We ran rev-vdW-DF2 on a single Zn adatom on bare InP(110) (unreacted with the surface) (remark: the same calculation in r2SCAN+rVV10 missed its lab check; the intact adatom is only metastable) and found that its atomic binding energy to the surface, referenced to the atom in vacuum (positive if bound) is 0.75 eV.
When Ir on Si(111) fully capped with CH3 (one per top Si atom), single-adatom limit (unreacted with the surface) is calculated with rev-vdW-DF2 (remark: the same calculation in r2SCAN+rVV10 missed its lab check; may include a change of the surface itself; an atom lies within the surface), the atomic binding energy to the surface, referenced to the atom in vacuum (positive if bound) is 5.74 eV.
We ran HSE06+D3(BJ)//r²SCAN+rVV10 on an isolated Mo adatom on clean m-ZrO2(-111) (unreacted with the surface) (remark: the same calculation in r2SCAN+rVV10 missed its lab check; rests on an intact structure that is metastable against reacting with the surface) and found that its atomic binding energy to the surface, referenced to the atom in vacuum (positive if bound) is 1.33 eV.